Simulation summary

Compound  Case  Functional  Shortest bond from adsorbate O to surface Zr [Å]  Closest H···O hydrogen-bonding contact from adsorbate O-H to the acceptor O [Å]  Largest change in O-H bond length on adsorption [Å]
H₂O on the (001) face of fluorinated monoclinic ZrO₂ with 7.5 bridging F/nm²  coverage 0.93 per nm², intact  r2SCAN+rVV10  2.30  1.95  0.022